With r2SCAN+rVV10, we obtain for the 237Np Mössbauer parameters of Na$_3$NpPu$_2$Se$_6$ (C2/m) an isomer shift against NpAl2 (Np) of 22 mm/s.